Computed values

Calculations on Y2Rh2CoSn5 (space group #36) with PBE yield a net magnetic moment μ of 0.00 μB per atom.